Simulation summary

Compound, Symmetry, Theory, Formation energy [eV/atom]
GaRuO3, P2_1/c, r2SCAN, -1.5
TiVCrC, P4/nmm, r2SCAN, -0.4